Simulation summary

Task: estimate the CCSD(T)//ωB97X-D3(BJ) result for the gas-phase ion-pair formation e⁻ + IrI(CO) → Ir(CO)⁺ + I⁻ + e⁻ (remark: not checked against measurements; a ground state's spin is unsure).
Answer: thermochemical threshold energy at 0 K 7.92 eV

Q: What does PBE0-D3(BJ)//ωB97X-D3(BJ) give for the gas-phase dissociative electron attachment e⁻ + SnMe2I2 → SnMeI2⁻ + CH3 (remark: not checked against measurements)?
A: The thermochemical threshold energy at 0 K is -0.44 eV.